Compound, Case, Functional, Remark, Result
the gas-phase reaction [Be(NEtMe)2]2 → 2 Be(NEtMe)2, -, PBE0-D3(BJ), not checked against measurements, 298 K dissociation enthalpy 224.9 kJ mol⁻¹; molar reaction entropy Δ_rS_m at 298 K and 1 bar 231 J/(mol K)
gas-phase reaction Al(OiPr)3 → AlH(OiPr)2 + Me2CO, -, transition-state theory on ωB97M-V//PBE0-D3(BJ), not checked against measurements; the saddle lies below the separated products, log10 of the high-pressure-limit rate constant in s⁻¹ at 200 °C -1.8; log10 of the high-pressure-limit rate constant in s⁻¹ at 300 °C 1.1; log10 of the high-pressure-limit rate constant in s⁻¹ at 400 °C 3.1
InGaZnO4 (amorphous), "O atom (bonded to 1 In, 1 Ga and 1 Zn; 2.92 Å from the defect) at an O vacancy holding one H (charge -1; as H on metal; the missing O was bonded to 2 In and 1 Zn; nearest metals In at 1.9 Å, Zn at 2.2 Å, In at 2.2 Å, Ga at 3.3 Å and Ga at 3.6 Å)", HSE06 on r²SCAN geometries, "such values missed their lab check; a learned potential made the glass; it may ionize in a larger cell; metals trap two of the electrons, and in HSE06 such forms are almost never as stable as charge +1; includes a lasting rearrangement of the glass", C_Q(¹⁷O) 5.70 MHz
amorphous 1:3:2 indium-gallium-zinc oxide, "Zn atom (neighbours O at 1.93, 1.99, 2.06, 2.11 and 2.14 Å; nearest metal Ga at 2.81 Å; 4.71 Å from the defect) at an O vacancy (charge +1; the missing O was bonded to 2 Ga and 1 Zn; nearest metals Ga at 1.6 Å, Zn at 1.9 Å, Ga at 2.5 Å, Ga at 3.0 Å and In at 3.5 Å)", r²SCAN, a learned potential made the glass; it may ionize in a larger cell; this form is never the stable one in HSE06, s-projected atomic spin population (PAW sphere) 0.005 electrons; on-site p spin magnetisation within the PAW radius 0.002 electrons; atomic d spin population ρ_d within the PAW radius 0.001 electrons